Calculated properties

magnesium molybdenum nitride (MgMoN₂) [P6₃/mmc, hexagonal] by DFT (r2SCAN) => theoretical least direct gap 1.78 eV
LuOF [F-43m] by hybrid DFT (HSE06) => theoretical least direct gap 7.38 eV, density 9.37 g/cm³
Ba2S3 [Immm] by DFT (PBE) => theoretical least direct gap 1.62 eV
strontium zinc arsenide (SrZn₂As₂) [P3̄m1, trigonal] by r2SCANh => theoretical least direct gap 1.23 eV, density 5.48 g/cm³